First-principles data

face-centered cubic Li (110) (thickness t = 7.6 Å) was studied in r2SCAN, where its density of states within about 0.2 eV of the Fermi level equals 0.442 states/eV per atom.

Within PBEsol, MoSi4C5 (P3m1) is found to have a density of states within about 0.4 eV of the Fermi level of 0.234 states/eV per atom.

Within TPSS, an ultrathin sheet of trigonal GeSSe (P3m1) (layer count 4) (remark: doubtful) is found to have an electron affinity of 6.0 eV.

Within r2SCAN, rhombohedral PbSnSSe (R3m) (remark: doubtful: the gap is so narrow that the bands may be inverted) is found to have a mean electron effective mass of 0.15 electron masses.

Within SevenNet-0 (machine-learned potential), the neutral v_O defect (site 4 of 4) in orthorhombic Sn2GeSiO8 (Cmm2) (relative to the pure elements, supercell of 24 atoms) is found to have a formation energy of 3.8 eV.

tetragonal LaSi2TaO8 (100) (I-4m2) (thickness t = 10.3 Å) was studied in HSE06@PBE, where its theoretical smallest direct gap equals 5.012 eV.

Within HSE06, cubic ordered InSb0.25P0.75 (P-43m) is found to have a theoretical band gap of 0.6 eV.

orthorhombic Pb4SnSeTe2S2 (Imm2) was studied in PBE, where its mean distance from S to its 6 nearest neighbours equals 3.086 Å.

rhombohedral Cs6OBrCl3 (R-3c) was studied in PBEsol, where its density equals 3.946 g/cm³, its mean distance to the nearest neighbour equals 3.058 Å, its lattice constant a equals 13.07 Å, its lattice constant c equals 17.05 Å, its mean distance from Cl to its 6 nearest neighbours equals 3.518 Å and its mean distance from Br to its 6 nearest neighbours equals 3.516 Å.

tetragonal ordered Sc0.5Al0.5N (110) (P4/mmm) (thickness t = 8.7 Å) was studied in r2SCAN, where its ionization potential equals 3.8 eV.

A (001) thin film of LuBi (t ≈ 12 Å, outermost Bi atoms replaced with Sb) was studied in PBE+D3(BJ), where its work function equals 4.0 eV.

rhombohedral TiSnSi8C10 (R3m) was studied in GFN1-xTB (tight binding), where its elastic constant C44 equals 79.97 GPa, its highest zone-centre vibration of the computed cell equals 879.5 cm⁻¹, its Poisson's ratio (Hill average) equals 0.263, its longitudinal speed of sound in a polycrystal equals 9.605 km/s, its transverse speed of sound in a polycrystal equals 5.444 km/s and its elastic Debye temperature equals 799.0 K.

Within PBE, B2 NiAl (110) (thickness t = 6.0 Å) (remark: doubtful: it includes the strain energy of another functional's geometry) is found to have a surface energy of 1.5 J/m².

rhombohedral B2NP (11-20) (R3m) (thickness t = 4.3 Å) was studied in PBEsol, where its surface energy equals 1.1 J/m².

cubic K2TaNbO6 (Fm-3m) was studied in PET-MAD-S 1.6 (machine-learned potential), where its energy of mixing from KNbO3 and KTaO3 in the Pm-3m structure equals 1.830 meV/atom.

An ultrathin sheet of monoclinic YLuCl6 (C2) (layer count 4) was studied in PBE+D3(BJ), where its electron affinity equals 3.4 eV.